Fe2CoNi (P4/mmm), (110) surface, 3.4 Å film by LDA -> DOS within ~0.2 eV of E_F 1.356 states/eV per atom, spin polarization near the Fermi level -55.49 %, maximum local spin moment 2.630 μB